Computed values

At the PBEsol, with the gap widened to HSE06's level, arsenopyrite-type RuSbS shows an electronic part of the relative permittivity after widening the bandgap to that of HSE06 of 16.5 and a static dielectric constant ε<sub>0</sub> with a scissor correction to the HSE06 gap of 26.4.
According to PBEsol, with the gap widened to HSE06's, Ba3ZnO4 [R-3c] has an electronic part of the relative permittivity after widening the bandgap to that of HSE06 of 3.8 and a static dielectric constant ε<sub>0</sub> with a scissor correction to the HSE06 gap of 33.3.
According to PBEsol, with the gap widened to HSE06's, tungstenite (tungsten(IV) sulfide) [No. 194] (carriers: both) has an electronic part of the relative permittivity after widening the bandgap to that of HSE06 of 10.1 and a static dielectric constant ε<sub>0</sub> with a scissor correction to the HSE06 gap of 10.1.
According to PBEsol, with the gap widened to HSE06's, GaSi<sub>2</sub>P [No. 160] has an electronic part of the relative permittivity after widening the bandgap to that of HSE06 of 10.6 and a static dielectric constant ε<sub>0</sub> with a scissor correction to the HSE06 gap of 11.6.
At the PBEsol, with the gap widened to HSE06's level, Ga2SiTe [I-42d] shows an electronic part of the relative permittivity after widening the bandgap to that of HSE06 of 12.1 and a static dielectric constant ε<sub>0</sub> with a scissor correction to the HSE06 gap of 14.5.
According to PBEsol, with the gap widened to HSE06's, ordered Sc<sub>0.5</sub>Al<sub>0.5</sub>N [No. 26] has an electronic part of the relative permittivity after widening the bandgap to that of HSE06 of 5.1 and a static dielectric constant ε<sub>0</sub> with a scissor correction to the HSE06 gap of 11.8.